DFT results

TeSO₅ [P-1] | DFT-r2SCAN | magnetic moment per atom: 0.00 μ_B/atom
BiCd2O2(AsO4) [Cmc21], gap: own, wavelength: 589, thickness: 500 | r²SCAN with independent particles and r²SCAN's gap, at long wavelengths | independent-particle refractive index in the long-wavelength limit: 2.09 | long-wavelength birefringence in the independent-particle approximation: 0.088
α-diboron trioxide | DFT-r2SCAN (remark: without LO-TO splitting) | highest Γ-point phonon frequency: 1477 cm-1
Ag2CdGeTe4 [I-42m] | DFT-HSE06 | computed bandgap: 0.52 eV